A Ga atom (bonded to 5 O; 3.11 Å from the defect) at interstitial H (charge -1; as H on metal; nearest metals Zn at 1.7 Å, In at 2.0 Å, Ga at 2.4 Å, Zn at 3.0 Å and Ga at 3.1 Å) in a-InGaZnO4 cooled at a rate of 3 × 10¹² K/s was studied in LAK on r2SCAN geometries (remark: such values missed their lab check; a learned potential made the glass; usually not the lowest form at this charge), where its quadrupole coupling C_Q of ⁷¹Ga equals 13.6 MHz.